Q: What does r2SCAN with independent particles and HSE06's gap give for monoclinic SrTi(PO4)2 (C2/c)?
A: The independent-particle electronic dielectric constant is 3.18, the constringence is 28.2, the difference in optical absorption threshold between polarizations is 0.26 eV and the absorption coefficient at 589 nm is 0.00 per μm.

Q: What does HSE06 hybrid DFT give for tetragonal K4InBr5 (I4/m)?
A: The computed band gap is 3.6 eV.

Task: estimate the r2SCAN meta-GGA result for monoclinic K2CaZrO4 (C2/m) (remark: without LO-TO splitting).
Answer: highest Γ-point phonon frequency 579 1/cm

Task: estimate the r2SCAN meta-GGA result for Li3Ga2 (R-3m).
Answer: formation enthalpy -0.4 eV atom⁻¹